Calculated properties

| crystal | case | method | remark | V$_{bi}$ at D = 0 (top electron barrier minus bottom) [V] |
|---|---|---|---|---|
| short-circuited Mo(110)/Pca2_1-Hf$_{0.5}$Zr$_{0.5}$O$_2$(001)/Mo(110) heterostructure | 8 cation planes thick, ordered alloy, bcc Mo strained to fit the film, abrupt single-domain model, polarization counted from cubic fluorite, with V in place of all the outermost cations and 1/2 O added for each outermost cation at its top interface | PBEsol on r²SCAN+rVV10 geometries | not checked against measurements; sensitive to spin; such voltages were far off in lab checks, mostly with the wrong sign | 0.64 |